At the r2SCAN+rVV10 level, wurtzite AlN with Ga on 16.7% of the cation sites and Gd on 16.7% of the cation sites (stress-free, one quasi-random Al32Ga8Gd8N48 cell, uniform polarization reversal through the layered hexagonal structure) shows a switched charge density along c divided by two (Ps) of 121.4 μC/cm2, a mean displacement of the anion sublattice relative to the cation sublattice of 1.189 Å and an effective anion charge averaged over the switching path of -2.98 e.